one O2 molecule on a freestanding single h-BN layer with a 10-atom fused double-ring pore whose 8 rim atoms are each mono-H-terminated, at the physisorption energy minimum on the upper face of the relaxed, face-asymmetric defect | r²SCAN+rVV10 (remark: the molecule can also react with the sheet) | displacement of the most displaced sheet atom 0.41 angstrom | total spin magnetic moment 2 μ_B